HfO2/nitrided-SiO2 gate stack on Si(001), mean line of the regular O atoms inside the amorphous HfO2 in a stack
functional: HSE06 ΔSCF
remark: one small model of the interface; includes this model's interface dipole
core-level O 1s binding-energy shift (relative to the mean line inside the amorphous SiO2 on the channel's upper face): -1.16 eV

HfO2 on Al2O3 (both amorphous), O atom (bonded to 1 Al at 1.77 Å and 2 Hf at 2.05 to 2.57 Å; 1.6 Å from the defect's centre; 0.5 Å into the amorphous HfO2 from the interface) at an O vacancy (charge +2; 1.0 Å into the amorphous Al2O3 from the interface) in a stack
functional: PBEsol ΔSCF on HSE06 geometries
remark: atoms' shifts narrowly missed their lab check; one small model of the interface; includes a wider rearrangement of the stack
core-level O 1s binding-energy shift (relative to the same atom without the defect): 0.64 eV
initial-state part of the O 1s shift (relative to the same atom without the defect): 0.43 eV
final-state (screening) part of the O 1s shift (relative to the same atom without the defect): 0.21 eV

TiN(001)/m-ZrO2(010)/TiN(001) (+5.5 O/nm²), O atom (bonded to 1 Ti at 1.98 Å and 2 Zr at 2.08 to 2.17 Å; 0.9 Å from the defect's centre; 2.0 Å into the monoclinic ZrO2(010) from the electrode's outer plane) at an O vacancy (2.0 Å into the monoclinic ZrO2(010) from the electrode's outer plane) in a stack
functional: r²SCAN ΔSCF
remark: atoms' shifts narrowly missed their lab check; one small model of the interface; includes a wider rearrangement of the stack; atoms move off their sites; the defect has rebonded away from its first site; the shift's zero is unsure by a few tenths of an eV
core-level O 1s binding-energy shift (relative to the mean line 3 to 5.5 Å from the metal in the monoclinic ZrO2(010) without the defect): -0.21 eV

La2O3 on HfO2 (both amorphous), O atom (bonded to 1 Hf at 1.92 Å and 2 La at 2.28 to 2.33 Å; 0.9 Å into the amorphous HfO2 from the interface) in a stack
functional: HSE06 ΔSCF
remark: atoms' shifts narrowly missed their lab check; one small model of the interface; includes this model's interface dipole
core-level O 1s binding-energy shift (relative to the mean line inside the amorphous La2O3): 0.72 eV

In-Ga-Zn oxide (amorphous, 4:2:3 metal atomic ratio), O atom (neighbours Zn at 1.96 Å (which has 4 O), Ga at 2.02 Å (3 O), Zn at 2.06 Å (4 O), In at 2.09 Å (6 O); 3.17 Å from the defect) at an O vacancy holding one H (charge -1; as H on metal; the missing O was bonded to 1 In, 1 Ga and 1 Zn; nearest metals Ga at 1.4 Å, In at 1.8 Å, Zn at 2.2 Å, In at 3.2 Å and Zn at 3.3 Å)
functional: HSE06 ΔSCF on r²SCAN geometries
remark: not checked against measurements; a learned potential made the glass; it may ionize in a larger cell; metals trap two of the electrons, and in HSE06 such forms are almost never as stable as charge +1; without the cell's charged background, about 0.2 eV higher per unit of positive charge
core-level O 1s binding-energy shift (relative to its element's mean in the defect-free film): -0.17 eV

OH/H-terminated Si(100)-(2×1) (one of each per dimer, all OH on the same side of the dimer row), O atom (bonded to 2 Si of the surface) of reacted RuO4 (split into O2Ru (on Si) and 2 × O (on Si)), at a coverage of 0.85/nm²
functional: HSE06 ΔSCF on r²SCAN+rVV10 geometries
remark: not checked against measurements; other products may be lower
core-level O 1s binding-energy shift (relative to O bonded to Ru in gaseous RuO4): -3.81 eV

bixbyite In2O3, Hf_In–V_In complex, charge -2, on the In site with 6 O at 2.18 Å and the In site with 6 O at 2.13 to 2.23 Å, atom: O with 3 In at 2.04 to 2.13 Å, 2.5 Å from the defect
functional: HSE06 ΔSCF on r²SCAN geometries
remark: such values missed their lab check
core-level O 1s binding-energy shift (relative to the perfect crystal): -1.54 eV

GaN (gallium nitride), O_N–Zn_Ga complex, charge 0, atom: O with 3 Ga at 1.96 to 1.98 Å and 1 Zn at 2.19 Å, part of the defect
functional: HSE06 ΔSCF on r²SCAN geometries
remark: such values missed their lab check
core-level O 1s binding-energy shift (relative to O on N's site at charge +1): -0.76 eV